DFT results

Calculations on the decomposition of chemisorbed or physisorbed CH3CH(CH3)NCH to surface-bound CH3C(CH3)NCH and H on Ni/Si-terminated NiSi(111) with harmonic transition-state theory on r2SCAN+rVV10//rev-vdW-DF2 (remark: the same calculation in rev-vdW-DF2 missed its lab check on barriers) yield a log10 of the forward rate constant in s⁻¹ at 200 °C of 2.6, a log10 of the forward rate constant in s⁻¹ at 300 °C of 4.3, a log10 of the forward rate constant in s⁻¹ at 400 °C of 5.5 and a log10 of the reverse reaction rate per site in s⁻¹ at unit coverages and 300 °C of 1.6.
Calculations on the decomposition of chemisorbed or physisorbed CHCCHCC to surface-bound CCCHCC and H on Al/Ni-terminated NiAl(110) with harmonic transition-state theory on optB88-vdW//rev-vdW-DF2 (remark: the same calculation in rev-vdW-DF2 missed its lab check on barriers) yield a log10 of the forward rate constant in s⁻¹ at 200 °C of 3.0, a log10 of the forward rate constant in s⁻¹ at 300 °C of 4.8, a log10 of the forward rate constant in s⁻¹ at 400 °C of 6.1 and a log10 of the reverse reaction rate per site in s⁻¹ at unit coverages and 300 °C of 6.5.
With harmonic transition-state theory on optB88-vdW//rev-vdW-DF2, we obtain for *C2H4 + *O → *CH2CH + *OH on Ir(111) (remark: the same calculation in rev-vdW-DF2 missed its lab check on barriers) a log10(k_f/s⁻¹) at 200 °C, per site at unit coverages of 0.2, a log10(k_f/s⁻¹) at 300 °C, per site at unit coverages of 2.4, a log10(k_f/s⁻¹) at 400 °C, per site at unit coverages of 4.0 and a log10 of the reverse reaction rate per site in s⁻¹ at unit coverages and 300 °C of 3.8.
Calculations on the reaction cyclo[C(CH)CCHCHCH]* → cyclo[CCCHCHCH]* + CH* on Al/Sc-terminated Al3Sc(111) with harmonic transition-state theory on rev-vdW-DF2 (remark: this method missed its lab check on barriers) yield a log10 of the forward rate constant in s⁻¹ at 200 °C of 1.0, a log10 of the forward rate constant in s⁻¹ at 300 °C of 3.0, a log10 of the forward rate constant in s⁻¹ at 400 °C of 4.5 and a log10 of the reverse reaction rate per site in s⁻¹ at unit coverages and 300 °C of 4.0.
With harmonic transition-state theory on RPBE//rev-vdW-DF2, we obtain for the ring-opening step C6(ring, ad) → C6(chain, ad) at the Ru(10-15) surface (chain-C6: a chain of bare carbon atoms, ring-C6: a ring of bare carbon atoms) a log10 of the forward rate constant in s⁻¹ at 200 °C of 9.5, a log10 of the forward rate constant in s⁻¹ at 300 °C of 10.2, a log10 of the forward rate constant in s⁻¹ at 400 °C of 10.7 and a base-10 logarithm of the reverse reaction rate constant in s⁻¹ at 300 °C of -3.2.
With harmonic transition-state theory on rev-vdW-DF2, we obtain for cleavage of bromine from surface-bound SiBr2, with SiBr and Br both staying adsorbed, on NbSi2(10-12) terminated by silicon (remark: this method missed its lab check on barriers) a log10 of the forward rate constant in s⁻¹ at 200 °C of 11.8, a log10 of the forward rate constant in s⁻¹ at 300 °C of 11.9, a log10 of the forward rate constant in s⁻¹ at 400 °C of 12.0, a log10 of the reverse reaction rate per site in s⁻¹ at unit coverages and 300 °C of 3.5 and a log10 of the reactive sticking probability at 300 °C of 0.0.
With harmonic transition-state theory on optB88-vdW//rev-vdW-DF2, we obtain for the dissociation of adsorbed AlO into adsorbed Al and O on Mo(321) (remark: the same calculation in rev-vdW-DF2 missed its lab check on barriers) a log10 of the forward rate constant in s⁻¹ at 200 °C of 4.5, a log10 of the forward rate constant in s⁻¹ at 300 °C of 5.9, a log10 of the forward rate constant in s⁻¹ at 400 °C of 7.0 and a log10 of the reverse reaction rate per site in s⁻¹ at unit coverages and 300 °C of 7.5.
With harmonic transition-state theory on optB88-vdW//rev-vdW-DF2, we obtain for the decomposition of adsorbed Mo(CO)3 to adsorbed Mo(CO)2 and CO over the Mo/N-terminated (001) surface of β-Mo2N (remark: the same calculation in rev-vdW-DF2 missed its lab check on barriers; the saddle has no imaginary mode on a rigid slab) a log10 of the forward rate constant in s⁻¹ at 200 °C of 9.9, a log10 of the forward rate constant in s⁻¹ at 300 °C of 10.4 and a log10 of the forward rate constant in s⁻¹ at 400 °C of 10.8.